Simulation summary

## (100)-oriented Si0.5Ge0.5 with a 2×1 surface whose dimer atoms each carry one F, etch step (*GeF)(*Si)2SiF + HF(g) → (*Si)2SiF2 + *GeHF (HF breaking the Si-Ge dimer bond), initial d(Si–F) = 1.60 Å, d(Si–Si) = 2.35 and 2.36 Å, d(Si–Ge) = 2.47 Å at the reacting Si, 2.47 Å bond cleaved, 1.22 nm² supercell
HSE06-D3(BJ)//r2SCAN+rVV10 results
remark: r2SCAN+rVV10 missed its lab check on barriers; one random arrangement of the alloy
energy barrier from the adsorbed reactants to the transition state: 1.47 eV

## TeO2 in the amorphous state, reaction Te-O + NH3 → Te-NH2 + H-O of one molecule with one Te-O bond, mean of representative bonds, n = 3
r2SCAN on r2SCAN+rVV10 geometries results
remark: barely checked against measurements; a learned potential made the glass; probably about 0.2 eV too low, to judge by coupled cluster on molecules; many such bonds gave no path; at some sites the attacked bond doesn't fully break; at some sites a higher saddle may lie on the way; at some sites it includes the molecule's move from another atom, where it may react more easily
transition-state energy above the molecule's lowest state beside the bond: 1.78 eV

## NH2/NH-terminated β-Si3N4(0001) (6.0 NH2 nm⁻², 6.0 NH nm⁻²), reaction N-SiH2Cl* + H → N-SiH2* + HCl (ligand's removal by a hydrogen atom; following N-H* + SiH2Cl2 → N-SiH2Cl* + HCl; the grafted Si is bonded to one NH of the surface), 1.50 nm² surface cell
RPBE//r2SCAN+rVV10 results
remark: not checked against measurements; a lower path may exist
activation barrier from the adsorbed state: 0.41 eV
saddle-point energy relative to the separated reactants: 0.51 eV
activation energy of the reverse reaction starting from the adsorbed products: 0.40 eV
maximum uphill energy along the full pathway through desorption, from any state to any later one: 0.51 eV

## fluorinated bixbyite Y2O3(111), with 3.1 F per nm², ligand transfer F* + Si(CH3)4 → CH3* + SiF(CH3)3, which hands CH3 to a top Y atom (originally bonded to 3 O and 3 F), 1.94 nm² cell
HSE06-D3(BJ)//r2SCAN+rVV10 results
remark: r2SCAN+rVV10 missed its lab check on barriers; the reagent may bind far more strongly at the surface's O
intrinsic activation energy (relative to the adsorbed reactant): 2.84 eV
effective activation energy Ea,eff (largest uphill climb from any state to a later one, desorption included): 2.84 eV

## ZrO2(001) (monoclinic phase, bare surface), etch step SF6(g) → F (on 2 Zr) + SF5 (on 1 O and 1 Zr) (SF6 breaking its S-F bond), 1.07 nm² surface cell
HSE06-D3(BJ)//r2SCAN+rVV10 results
remark: not checked against measurements; a lower path may exist; the surface is metastable, as it has a lower form
intrinsic activation energy (relative to the adsorbed reactant): 1.56 eV
transition-state energy vs. reactants at infinite separation: 1.21 eV
barrier height for the reverse reaction: 4.36 eV
effective activation energy Ea,eff (largest uphill climb from any state to a later one): 1.56 eV

## α-cristobalite SiO2(101) surface with 4.9 NH2 groups per nm², etch step (*O)Si(OH)3 + H2O(g) → *OH + Si(OH)4(g) (H2O breaking the last Si-O back bond; once the site has reacted with 2 H2O), 1.63 nm² surface cell
HSE06-D3(BJ)//r2SCAN+rVV10 with a ωB97M-V cluster correction results
remark: r2SCAN+rVV10 missed its lab check on barriers; a lower path may exist; the surface is metastable, as it has a lower form
energy barrier from the adsorbed reactants to the transition state: 1.79 eV
relative TS energy (separated reactants = 0): 1.15 eV
reverse barrier height measured from the adsorbed product state: 1.76 eV

## Si(110), with one H on each top Si atom, etch step (*Si)(*SiH)Si(OH)2 + H2O(g) + NH3(g) → (*SiH)Si(OH)3 + *SiH + NH3(g) (H2O breaking the Si-Si back bond, with NH3 as the proton's relay; once the site has reacted with 1 H2O), 1.25 nm² cell
HSE06-D3(BJ)//r2SCAN+rVV10 results
remark: r2SCAN+rVV10 missed its lab check on barriers; the saddle covers only part of the step
energy barrier from the adsorbed reactants to the transition state: 0.63 eV
relative TS energy (separated reactants = 0): -0.37 eV
reverse barrier height measured from the adsorbed product state: 1.10 eV

## HfOF2 (amorphous), ligand transfer F* + HCl → Cl* + HF, which hands Cl to a top Hf atom (originally bonded to 6 F), 1.39 nm² surface cell
r2SCAN+rVV10 results
remark: this method missed its lab check on barriers; one site of one small amorphous model; the barrier may be largely the molecule's release from another site
intrinsic activation energy (relative to the adsorbed reactant): 0.64 eV
transition-state energy vs. reactants at infinite separation: 0.07 eV
Ea,rev (from the adsorbed products): 0.17 eV
effective activation energy Ea,eff (largest uphill climb from any state to a later one, desorption included): 0.84 eV

## GaN(0001), 3/4 OH- and 1/4 H2O-terminated at the surface Ga atoms, reaction O-H* + SiH3(NiPr2) → O-SiH3* + HNiPr2 (first ligand exchange), 1.05 nm² surface cell
RPBE//r2SCAN+rVV10 results
remark: r2SCAN+rVV10 missed its lab check on barriers; other bonds change too; the polar slab has an unscreened field
forward barrier, highest climb from a minimum to a saddle point: 0.97 eV
saddle-point energy relative to the separated reactants: 1.34 eV
activation energy of the reverse reaction starting from the adsorbed products: 1.22 eV
maximum uphill energy along the full pathway through desorption, from any state to any later one: 1.34 eV

## bare 4H-SiC(11-20), etch step SOCl2(g) → 2 Cl (each on 1 Si) + SO (on 1 C and 1 Si) (SOCl2 breaking its S-Cl bond), 1.07 nm² cell
r2SCAN+rVV10 results
remark: not checked against measurements; no saddle was found
activation barrier relative to the initial state: 0.00 eV

## hydroxylated hexagonal La2O3(0001) (10.0 OH nm⁻²), reaction O-AlMeCl* + H2O → O-AlCl(OH)* + CH4 (co-reactant's ligand exchange; following O-H* + AlMe2Cl → O-AlMeCl* + CH4; the grafted Al is bonded to one O and one OH of the surface), 1.20 nm² surface cell
RPBE//r2SCAN+rVV10 results
remark: r2SCAN+rVV10 missed its lab check on barriers; a higher saddle may lie on the way; the barrier may be largely the molecule's release from another site; the saddle covers only a later part of the step
activation barrier from the adsorbed state: 1.03 eV
saddle-point energy relative to the separated reactants: 0.75 eV

## Cl/Ge(001)-(2×1), Cl-covered everywhere but the reaction site, reaction NH3(g) → NH2* + H* (dissociative adsorption) at the two atoms of one dimer (bare Ge and bare Ge), 2.56 nm² surface cell
HSE06-D3(BJ)//r2SCAN+rVV10 results
remark: r2SCAN+rVV10 missed its lab check on barriers
activation barrier from the adsorbed state: 1.80 eV
saddle-point energy relative to the separated reactants: -0.04 eV
reverse activation barrier Ea(rev): 1.16 eV

## Rh(111) clean surface, reaction Et* → CH2=CH2* + H* (ligand's decomposition on a metal; following C2H6 → Et* + H), 0.99 nm² surface cell
rev-vdW-DF2//r2SCAN+rVV10 results
remark: its electronic state is in doubt; r2SCAN+rVV10's magnetism here may be an artefact
Ea: 0.38 eV
reverse activation barrier Ea(rev): 0.63 eV

## unpassivated clean GaAs(110) surface, reaction H2O(g) → OH* + H* (dissociative adsorption; OH goes to the Ga atom and H to the As atom) at two top atoms that face each other across a trough (bare Ga and bare As), 1.35 nm² surface cell
rev-vdW-DF2//r2SCAN+rVV10 results
remark: r2SCAN+rVV10 missed its lab check on barriers
activation barrier from the adsorbed state: 0.86 eV
saddle-point energy relative to the separated reactants: 0.07 eV
reverse activation barrier Ea(rev): 0.16 eV

## α-AlF3(01-12) at its fivefold site, ligand transfer F* + Al(C2H5)3 → C2H5* + AlF(C2H5)2, which hands C2H5 to a top Al atom (originally bonded to 5 F), 1.92 nm² cell
r2SCAN+rVV10 results
remark: this method missed its lab check on barriers; a higher saddle may lie on the way; a lower path may exist
intrinsic activation energy (relative to the adsorbed reactant): 0.86 eV
transition-state energy vs. reactants at infinite separation: -1.46 eV
backward barrier from an intermediate: 0.13 eV

## hydroxylated monoclinic HfO2(-111), with 2.3 terminal OH and 2.3 bridging OH per nm², reaction OH* + N2H4 → NHNH2* + H2O (surface group's replacement), 1.31 nm² cell
RPBE//r2SCAN+rVV10 results
remark: not checked against measurements; the barrier may be largely the molecule's release from another site
Ea (from the adsorbed state): 1.05 eV
relative energy of the TS (separated reactants = 0): 0.20 eV
Ea,rev (from adsorbed products): 0.27 eV
maximum rise in energy from any state to a later one on the full reaction and desorption profile: 1.06 eV

## β2(2×4) InAs (001) slab with an otherwise bare surface, reaction C2H5* → H* + C2H4(g) (β-hydride elimination; the group's β H atom goes to a surface As atom that is bonded to its site) at a threefold atom at the trench's edge and the dimer atom that it bears (In-C2H5 and bare As), 2.96 nm² surface cell
r2SCAN+rVV10 results
remark: not checked against measurements
activation barrier from the start of the path: 1.37 eV
activation energy of the reverse reaction starting from the adsorbed products: 0.52 eV

## AlN(10-10) terminated by Al–NH2 and N–H groups (one per surface Al and N, respectively), reaction N-AlMeCl* + H → N-AlMe* + HCl (ligand's removal by a hydrogen atom; following N-H* + AlMe2Cl → N-AlMeCl* + CH4; the grafted Al is bonded to one N and one NH2 of the surface), 0.93 nm² supercell
r2SCAN+rVV10 results
remark: not checked against measurements; a lower path may exist; no saddle was found
Ea (from the adsorbed state): 1.26 eV

## (100) HfF4, ligand transfer F* + BF2Cl → Cl* + BF3, which hands Cl to a top Hf atom (originally bonded to 6 F), 1.52 nm² surface cell
HSE06-D3(BJ)//r2SCAN+rVV10 results
remark: r2SCAN+rVV10 missed its lab check on barriers
intrinsic activation energy (relative to the adsorbed reactant): 0.03 eV
transition-state energy vs. reactants at infinite separation: -0.58 eV
Ea,rev (from the adsorbed products): 0.00 eV

## hydroxylated α-Al2O3(0001) with 15.3 bridging OH per nm², reaction O-H* + SiMe(NMe2)3 → O-SiMe(NMe2)2* + HNMe2 (first ligand exchange), 1.37 nm² supercell
RPBE//r2SCAN+rVV10 results
remark: r2SCAN+rVV10 missed its lab check on barriers
Ea (from the adsorbed state): 3.19 eV
relative energy of the TS (separated reactants = 0): 3.60 eV
Ea,rev (from adsorbed products): 2.76 eV
maximum rise in energy from any state to a later one on the full reaction and desorption profile: 3.60 eV

## NH2/OH/NH-terminated a-Si2N2O (1.7, 3.4 and 3.4 groups/nm², respectively), etch step (*N)(*O)2SiF + HF(g) → (*O)2SiF2 + *NH (HF breaking the Si-N back bond), at the Si initially bonded to F (1.59 Å), O (1.62 Å), O (1.62 Å) and N (1.70 Å), breaking its 1.70 Å bond, 1.18 nm² cell
HSE06-D3(BJ)//r2SCAN+rVV10 results
remark: r2SCAN+rVV10 missed its lab check on barriers; its edge-sharing tetrahedra may be unusually reactive; one patch of a glass that a learned potential made; one site of one small amorphous model; the surface is metastable, as it has a lower form
energy barrier from the adsorbed reactants to the transition state: 1.57 eV
relative TS energy (separated reactants = 0): 0.81 eV
ΔE‡_rev (from an intermediate): 1.50 eV

## single-layer MoS2 with 1 of every 16 top-layer S atoms removed, etch step CH3F(g) → CH3 (near the surface, with no covalent bond to it) + F (on 2 Mo) (CH3F breaking its C-F bond), 1.40 nm² surface cell
RPBE//r2SCAN+rVV10 results
remark: not checked against measurements; its electronic state is in doubt
energy barrier from the adsorbed reactants to the transition state: 1.43 eV
relative TS energy (separated reactants = 0): 1.55 eV
backward barrier: 0.40 eV
largest energy rise from any state to a later one on the reaction profile (overall barrier): 1.55 eV

## otherwise clean (10-10)-oriented InN surface, reaction C2H5* → H* + C2H4(g) (β-hydride elimination; the group's β H atom goes to a surface N atom that is three or more bonds from its site) at two bonded surface atoms (In-C2H5 and N-H), 1.61 nm² surface cell
rev-vdW-DF2//r2SCAN+rVV10 results
remark: not checked against measurements
Ea: 0.98 eV
activation energy of the reverse reaction starting from the adsorbed products: 1.10 eV

## Zr2Al2O7 in the amorphous state, reaction Zr-O + NH3 → Zr-NH2 + H-O of one molecule with one Zr-O bond, single Zr–O bond (2.03 Å) chosen for low TS and product energies, attacked Zr with 7 O neighbours, leaving O with 1 Al and 2 Zr neighbours at angles of 104° and 129° to the bond
r2SCAN on r2SCAN+rVV10 geometries results
remark: barely checked against measurements; a learned potential made the glass; other bonds change too; probably about 0.2 eV too low, to judge by coupled cluster on molecules; the search is unsure in glasses with a metal; includes the molecule's move from another atom, where it may react more easily; the attacked bond doesn't fully break
transition-state energy above the molecule's lowest state beside the bond: 1.41 eV